Calculated properties

Q: What does r2SCAN on HSE06 geometries give for an interstitial magnesium atom in diamond cubic Si (Fd-3m) (charge +1, spin 1/2, about Td symmetry, nucleus: Si with 4 Si at 2.36 Å, 4.73 Å from the atom with the most spin, mean of 4 alike) (remark: probably depends on the cell's size; sensitive to the k-mesh)?
A: The local spin population from Voronoi analysis is 0.005 electrons.

Q: What does DD-PBE0 on HSE06 geometries give for F on C's site next to Ti on Si's site in 4H-SiC (P63mc) (4H polytype, charge 0, spin 1/2, on the hexagonal site of Si and the quasi-cubic site of C, about Cs symmetry, nucleus: Si with 4 C at 1.86 to 1.91 Å, 3.09 Å from the atom with the most spin, mean of 2 alike)?
A: The local spin population from Voronoi analysis is 0.012 electrons.